Simulation summary

* orthorhombic Ca6HfSe5S3 [#42]: LDA ΔEf -2.03 eV per atom
* monoclinic Ca2VAsO7 [#8], under uniaxial strain of +1% in the [100] direction: r²SCAN+D3(BJ) lowest zone-center optical phonon frequency (negative if imaginary) 107.4 1/cm, direction-averaged optical dielectric constant 3.169, orientationally averaged refractive index in the long-wavelength limit 1.780
* NiCd2Zn3O6 [R3]: LDA electronic DOS in a window of about ±0.4 eV centered on the Fermi energy 0.269 states/eV per atom, near-EF spin polarization -91.15 %, maximum atom-resolved spin moment 1.493 Bohr magnetons
* chalcopyrite MgGeP2: PBEsol volume 21.9 Å^3/atom